RPBE//rev-vdW-DF2 predicts that RuO4 adsorbed on Ru(0001) precovered with 5.9 O per nm² (1.02 nm² cell) (remark: the same calculation in rev-vdW-DF2 missed its lab check on clean surfaces; a bond is so stretched that an adsorbate may be little more than its pieces; an adsorbed state may be short-lived; a ligand has nearly left the adsorbed molecule; it may split as it lands) has a change in adsorbate binding energy from the clean surface (positive = weakened, negative = strengthened) of 1.38 eV.